First-principles data

| compound | space group | functional | remark | E_vac − E_C (HSE06) [eV] | ionisation energy calculated with HSE06 [eV] |
|---|---|---|---|---|---|
| ScSr2SbO6(0 0 1) | P21/c | HSE06, as a correction to r2SCAN | from the mean of two faces 1.7 eV apart | 0.17 | 5.95 |